Computed values

Task: estimate the GGA-PBEsol result for orthorhombic Cs2TiSe3 (Cmcm) (biaxially strained by -2% in the (010) plane) (remark: without LO-TO splitting).
Answer: top optical phonon 350 cm⁻¹

Q: What does PET-OMat-S (machine-learned potential) give for Pb4CdTe5 (Immm) (remark: without LO-TO splitting)?
A: The top optical phonon is 111 cm⁻¹.

Q: What does GGA-PBEsol give for monoclinic KTlLi4Nb2S8 (Pm) (remark: without LO-TO splitting)?
A: The top optical phonon is 494 cm⁻¹.

Task: estimate the r²SCAN result for orthorhombic silver selenide (Ag2Se) (Pnma) (remark: without LO-TO splitting).
Answer: top optical phonon 171 cm⁻¹

Q: What does DFT-LDA give for orthorhombic TaPt (Cmcm) (remark: without LO-TO splitting)?
A: The top optical phonon is 202 cm⁻¹.

Task: estimate the r²SCAN result for tetragonal Ti2Rh (I4/mmm) (biaxially strained by -2.4% in the (001) plane) (remark: without LO-TO splitting).
Answer: top optical phonon 353 cm⁻¹

Q: What does HSE give for K3MgZnBiO6 (C2) (remark: without LO-TO splitting)?
A: The top optical phonon is 567 cm⁻¹.

Q: What does PET-OMAD-S (machine-learned potential) give for trigonal BaMg2SbBi (P3m1) (remark: without LO-TO splitting)?
A: The top optical phonon is 225 cm⁻¹.

Task: estimate the PET-OMat-S (machine-learned potential) result for orthorhombic Hf2VN3 (Immm) (remark: without LO-TO splitting).
Answer: top optical phonon 567 cm⁻¹

Q: What does HSE12 give for Ta3NbCo4Ge4 (P-43m) (+0.5% uniaxial strain along [110]) (remark: without LO-TO splitting)?
A: The top optical phonon is 328 cm⁻¹.

Task: estimate the GGA-PBEsol result for Co2TiSi2 (I4/mmm) (remark: without LO-TO splitting).
Answer: top optical phonon 563 cm⁻¹

Q: What does PET-OMat-S (machine-learned potential) give for orthorhombic zirconium disilicide (ZrSi2) (Cmcm) (-1.5% axial strain in the [100] direction) (remark: without LO-TO splitting)?
A: The top optical phonon is 428 cm⁻¹.